Within GGA-PBEsol, Sn3PtS8 (space group R-3m) (+1.6% biaxial strain in the (0001) plane) (remark: without LO-TO splitting) is found to have a top optical phonon of 337 cm-1.